According to GGA-PBEsol, monoclinic FrAgCu2Se2 [C2/m, No. 12] (-1% biaxial strain in the (010) plane) has an energy relative to the unstrained cell of 0.669 meV/atom and a mean in-plane stress, positive in tension of -0.371 GPa. At the rigid-ion Morse (force field) level, rutile SnO2 (-3% uniaxial strain along [001], other dimensions held) shows an energy relative to the unstrained cell of 14.95 meV/atom and a uniaxial stress, positive in tension of -13.70 GPa. According to r²SCAN, cubic CsRbNaAlH6 [F-43m, No. 216] (-1% biaxial strain in the (001) plane) has an energy relative to the unstrained cell of 0.434 meV/atom and a mean in-plane stress, positive in tension of -0.472 GPa. At the GGA-PBEsol level, ScHfTaO6 [P42nm] (+3% uniaxial strain along [100]) shows an energy relative to the unstrained cell of 4.519 meV/atom and a uniaxial stress, positive in tension of 4.165 GPa. At the r²SCAN level, triclinic BaAg2GeSSe3 [P1, No. 1] (+1% uniaxial strain along [100]) shows an energy relative to the unstrained cell of 0.324 meV/atom and a uniaxial stress, positive in tension of 0.399 GPa. According to GGA-PBEsol, monoclinic SrCa5O6 [C2/m, No. 12] (-1.5% biaxial strain in the (001) plane, other dimensions held) has an energy relative to the unstrained cell of 5.510 meV/atom and a mean in-plane stress, positive in tension of -4.312 GPa. At the r²SCAN+SOC level, rhombohedral CaB2HfO6 [R-3c, No. 167] (-1.2% biaxial strain in the (0001) plane) shows an energy relative to the unstrained cell of 2.691 meV/atom and a mean in-plane stress, positive in tension of -3.189 GPa. At the rigid-ion Morse (force field) level, 2H-CuAlO2 [P63/mmc] (-3% uniaxial strain along [1-100]) shows an energy relative to the unstrained cell of 7.370 meV/atom and a uniaxial stress, positive in tension of -8.168 GPa.